First-principles data

r2SCAN+rVV10 predicts that a slab model of the orthorhombic Pca21 HfO<sub>2</sub> (011) surface (free-standing, 8 cation layers) (top and bottom surfaces each with 4 adsorbed H<sub>2</sub>O per 37 Å² cell, polar direction c) (remark: not checked against measurements) has a bulk-referenced out-of-plane strain between cation planes 1 and 2 (labeled from the face with positive bound polarization charge) of -9.0 %, a bulk-referenced out-of-plane strain between cation planes 2 and 3 (labeled from the face with positive bound polarization charge) of 4.0 %, a bulk-referenced out-of-plane strain between cation planes 3 and 4 (labeled from the face with positive bound polarization charge) of 0.3 %, a bulk-referenced out-of-plane strain between cation planes 4 and 5 (labeled from the face with positive bound polarization charge) of 1.4 %, a bulk-referenced out-of-plane strain between cation planes 5 and 6 (labeled from the face with positive bound polarization charge) of 0.6 % and a bulk-referenced out-of-plane strain between cation planes 6 and 7 (labeled from the face with positive bound polarization charge) of -0.6 %.